DFT results

rev-vdW-DF2 predicts that BuPO3H2 adsorbed on bare Co(0001) (undissociated, 0.68 molecules/nm²) has a shortest bond from adsorbate O to surface Co of 2.14 Å.